Simulation summary

formula & space group & case & theory & remark & result \\
\hline
AlIn3As4 & P-43m, #215 & platinum atom occupying an aluminum lattice site, ordered phase of the alloy & r2SCAN+rVV10 & this charge state isn't settled & net atomic charge of Pt from Bader analysis, defect charge state +1 -0.32 e; net atomic charge of Pt from Bader analysis, defect charge state 0 -0.32 e; net atomic charge of Pt from Bader analysis, defect charge state -1 -0.39 e \\
ZrSiO4 & I4_1/amd, #141 & platinum interstitial & DFT-r2SCAN & - & net atomic charge of Pt from Bader analysis, defect charge state +4 1.49 e; net atomic charge of Pt from Bader analysis, defect charge state +3 1.13 e; net atomic charge of Pt from Bader analysis, defect charge state +2 0.73 e; net atomic charge of Pt from Bader analysis, defect charge state +1 0.26 e; net atomic charge of Pt from Bader analysis, defect charge state 0 -0.28 e; net atomic charge of Pt from Bader analysis, defect charge state -2 -1.00 e \\